Calculated properties

At the r²SCAN+D3(BJ)-ATM level, TiRuSi [I4mm, tetragonal] shows a calculated band gap of 0.00 eV.